Computed values

r2SCAN on HSE06 geometries gives Ti_i in diamond cubic Si (net charge +2, S = 1 spin state, roughly trigonal (C_3v)) a net spin on all the Si atoms of 0.77 electrons and a net spin on all the Ti atoms of 1.23 electrons.